We ran HISS+SOC on the (010) surface of AgGaTe2 in P21/c (8.2 Å film) and found that its electron affinity (EA) is 3.67 eV. Experiment gives Bi2O2Se (I4/mmm) an ionisation energy of 5.1 eV (n-type, valence band level). We ran r2SCAN+D4 on the (100) bismuth oxyselenide surface in C2/c, #15 (12.4-Å-thick slab) and found that its ionization potential (IP) is 4.58 eV. When substitutional tin on the gallium site (next to 3 As and 1 P) in Ga$_{3}$AlPAs$_{3}$ in Pmm2, #25 (1 out of 12) is calculated with DFT (LDA) (remark: doubtful: it includes the strain energy of another functional's geometry), the substitution energy is 1.60 eV. We ran mBEEF on the (110) Pb$_{3}$Se$_{2}$Te surface in P2/m, #10 (7.6-Å-thick slab) (remark: doubtful: it includes the strain energy of another functional's geometry) and found that its γ$_{surf}$ is 0.27 J/m2. When Ga substituting for Ge (5-fold site) in CaGe2O5 in Pbam (1 in 8) is calculated with PBE0 (remark: doubtful), the computed largest eigenvalue gap in the neighborhood of the Fermi level is 2.758 eV. We ran DFT (r2SCAN) on TaSi7C8 in R3m and found that its electronic DOS in a window of about ±0.4 eV centered on the Fermi energy is 0.119 states/eV per atom. We ran rev-vdW-DF2 on CaPS$_{3}$ in C2/m, #12 and found that its strong-absorption onset (α = 10 μm⁻¹) is 3.566 eV, its spectral reflectance at 589 nm is 19.42 %, its n at 589 nm is 2.576, its imaginary refractive index (589 nm) is 0.000, its n at 193 nm is 2.052 and its imaginary refractive index (193 nm) is 1.454. We ran WC on PtAu in P4/mmm, #123 and found that its electronic DOS in a window of about ±0.4 eV centered on the Fermi energy is 0.986 states/eV per atom. We ran DFT (r2SCAN) on the (010) In$_{3}$Al$_{2}$As$_{4}$Sb surface in Imm2, #44 (6.4-Å-thick slab) and found that its ionization potential (IP) is 4.88 eV. When Ba$_{2}$ZnCdO$_{2}$S$_{2}$ in Cm, #8 is calculated with MS1 (remark: doubtful: it includes the strain energy of another functional's geometry), the formation energy from the elements is -1.81 eV/atom. We ran DFT (r2SCAN) on the (100) vanadium(IV) oxide surface in I4/m, #87 (5.0-Å-thick slab) and found that its net magnetic moment μ is 0.33 Bohr magnetons per atom. We ran DFT (r2SCAN) on substitutional yttrium on the calcium site (site 1 of 2) in Ca$_{2}$InGaN$_{2}$ in P4mm, #99 (1 out of 8) and found that its substitution energy is -1.64 eV.